Calculated properties

When a Si/SiGe (Ge content 78.125%) heterostructure (substrate: Si(001)) is calculated with HSE06 + SOC, the electron barrier from the first layer into the second is 0.286 eV, the hole barrier from the first layer into the second is -0.820 eV, the theoretical first layer's gap is 1.123 eV and the theoretical second layer's gap is 0.590 eV.
We ran HSE06 + SOC on an InAlAs (In content 18.75%)/AlAsSb (Sb content 18.75%) heterostructure (substrate: In0.1875Al0.8125As(001)) and found that its electron barrier from the first layer into the second is -0.106 eV, its hole barrier from the first layer into the second is -0.215 eV, its theoretical first layer's gap is 1.969 eV and its theoretical second layer's gap is 1.648 eV.
We ran a dielectric-dependent hybrid + SOC on a β-Al0.25In0.25Ga1.5O3/β-(Al0.25Ga0.75)2O3 heterostructure (substrate: β-Ga2O3(001)) and found that its electron barrier from the first layer into the second is 0.346 eV, its theoretical first layer's gap is 5.036 eV and its theoretical second layer's gap is 5.391 eV.
We ran HSE06 + SOC on a Hg0.3125Zn0.6875Se0.875Te0.125/ZnTe heterostructure (substrate: ZnTe(001)) and found that its electron barrier from the first layer into the second is 1.318 eV, its hole barrier from the first layer into the second is -0.245 eV, its theoretical first layer's gap is 0.916 eV and its theoretical second layer's gap is 1.989 eV.
We ran HSE06 + SOC on an In0.125Al0.4375Ga0.4375N/GaN heterostructure (substrate: GaN(0001)) and found that its electron barrier from the first layer into the second is -0.111 eV, its theoretical first layer's gap is 3.548 eV and its theoretical second layer's gap is 3.223 eV.
When a CaHfO3/LaGa0.75In0.25O3 heterostructure (substrate: SrTiO3(001)) is calculated with a dielectric-dependent hybrid + SOC (remark: this method failed a lab check: barrier for electrons), the electron barrier from the first layer into the second is -0.695 eV.
When a GaP/GaAsP (P content 87.5%) heterostructure (substrate: GaP(001)) is calculated with HSE06 + SOC, the electron barrier from the first layer into the second is -0.009 eV, the hole barrier from the first layer into the second is -0.115 eV, the theoretical first layer's gap is 2.218 eV and the theoretical second layer's gap is 2.095 eV.
When a Ge/Si0.21875Ge0.6875Sn0.09375 heterostructure (substrate: Ge(110)) is calculated with HSE06 + SOC, the electron barrier from the first layer into the second is 0.007 eV, the hole barrier from the first layer into the second is -0.009 eV, the theoretical first layer's gap is 0.716 eV and the theoretical second layer's gap is 0.714 eV.
When a β-Al0.5In0.25Ga1.25O3/β-AlIn0.25Ga0.75O3 heterostructure (substrate: β-Ga2O3(001)) is calculated with a dielectric-dependent hybrid + SOC, the electron barrier from the first layer into the second is 0.348 eV, the theoretical first layer's gap is 5.159 eV and the theoretical second layer's gap is 5.706 eV.
We ran HSE06 + SOC on a GaAs/AlGaAs (Al content 56.25%) heterostructure (substrate: GaAs(001)) and found that its electron barrier from the first layer into the second is 0.324 eV, its hole barrier from the first layer into the second is 0.328 eV, its theoretical first layer's gap is 1.304 eV and its theoretical second layer's gap is 1.956 eV.
We ran a dielectric-dependent hybrid + SOC on KTaO3/PbTiO3 on KTaO3(001) (remark: this method failed a lab check: barrier for electrons) and found that its electron barrier from the first layer into the second is -0.220 eV.
We ran HSE06 + SOC on an AlAs0.4375P0.4375Sb0.125/InAlAs (In content 6.25%) heterostructure (substrate: In0.0625Al0.9375As(001)) and found that its electron barrier from the first layer into the second is 0.209 eV, its hole barrier from the first layer into the second is 0.097 eV, its theoretical first layer's gap is 1.667 eV and its theoretical second layer's gap is 1.973 eV.
When a K0.5Na0.5TaO3/K0.5Ag0.5Ta0.25Nb0.75O3 heterostructure (substrate: K0.5Na0.5TaO3(001)) is calculated with a dielectric-dependent hybrid + SOC (remark: this method failed a lab check: barrier for electrons), the electron barrier from the first layer into the second is -0.680 eV.
When Al0.5Ga0.5Sb/In0.4375Al0.5625As0.375Sb0.625 on Al0.5Ga0.5Sb(001) is calculated with HSE06 + SOC, the electron barrier from the first layer into the second is -0.299 eV, the hole barrier from the first layer into the second is 0.192 eV, the theoretical first layer's gap is 1.190 eV and the theoretical second layer's gap is 1.083 eV.
When a GaSb/In0.125Al0.125Ga0.75As0.5Sb0.5 heterostructure (substrate: InP0.875Sb0.125(001)) is calculated with HSE06 + SOC, the electron barrier from the first layer into the second is -0.376 eV, the hole barrier from the first layer into the second is 0.426 eV, the theoretical first layer's gap is 0.698 eV and the theoretical second layer's gap is 0.748 eV.
When an InAlSb (In content 81.25%)/InGaSb (In content 81.25%) heterostructure (substrate: InSb(001)) is calculated with HSE06 + SOC (remark: a layer has next to no gap), the electron barrier from the first layer into the second is -0.246 eV, the hole barrier from the first layer into the second is -0.097 eV, the theoretical first layer's gap is 0.309 eV and the theoretical second layer's gap is -0.034 eV.
We ran a dielectric-dependent hybrid + SOC on a Ba0.5Pb0.5HfO3/Sr0.5Pb0.5Zr0.75Sn0.25O3 heterostructure (substrate: LaScO3(001)) (remark: this method failed a lab check: barrier for electrons) and found that its electron barrier from the first layer into the second is 0.576 eV.
We ran a dielectric-dependent hybrid + SOC on a Ba0.5Sr0.5TiO3/NaNb0.75Sb0.25O3 heterostructure (substrate: PbGeO3(001)) (remark: this method failed a lab check: barrier for electrons) and found that its electron barrier from the first layer into the second is -0.061 eV.
We ran HSE06 + SOC on an InGaAs (In content 87.5%)/InAlSb (In content 12.5%) heterostructure (substrate: GaSb(001)) and found that its electron barrier from the first layer into the second is 1.386 eV, its hole barrier from the first layer into the second is -0.252 eV, its theoretical first layer's gap is 0.218 eV and its theoretical second layer's gap is 1.352 eV.
We ran HSE06 + SOC on an AlGaN (Al content 62.5%)/AlN heterostructure (substrate: AlN(10−10)) and found that its electron barrier from the first layer into the second is 0.550 eV, its theoretical first layer's gap is 4.707 eV and its theoretical second layer's gap is 5.635 eV.
When InAs/InAs0.4375P0.5625 on GaSb(001) is calculated with HSE06 + SOC, the electron barrier from the first layer into the second is 0.259 eV, the hole barrier from the first layer into the second is 0.124 eV, the theoretical first layer's gap is 0.263 eV and the theoretical second layer's gap is 0.645 eV.
We ran HSE06 + SOC on In0.6875Ga0.3125As/In0.875Ga0.125As0.5P0.5 on In0.6875Ga0.3125As(001) and found that its electron barrier from the first layer into the second is 0.192 eV, its hole barrier from the first layer into the second is 0.183 eV, its theoretical first layer's gap is 0.457 eV and its theoretical second layer's gap is 0.833 eV.
We ran a dielectric-dependent hybrid + SOC on a SrZr0.25Sn0.75O3/KTaO3 heterostructure (substrate: KTaO3(001)) (remark: this method failed a lab check: barrier for electrons) and found that its electron barrier from the first layer into the second is -1.349 eV.
We ran a dielectric-dependent hybrid + SOC on a β-(Al0.125Ga0.875)2O3/β-(In0.125Ga0.875)2O3 heterostructure (substrate: β-Al0.5Ga1.5O3(010)) and found that its electron barrier from the first layer into the second is -0.506 eV, its theoretical first layer's gap is 5.378 eV and its theoretical second layer's gap is 4.894 eV.